Calculated properties

When MgGeN2 in R-3m (-2% biaxial strain in the (0001) plane) is calculated with vdW-DF-C09 (remark: without LO-TO splitting), the highest zone-center phonon frequency is 690 cm⁻¹.
When YLuO3 in P3m1 (+1.6% uniaxial strain along [0001]) is calculated with PBEsol (remark: without LO-TO splitting), the highest zone-center phonon frequency is 525 cm⁻¹.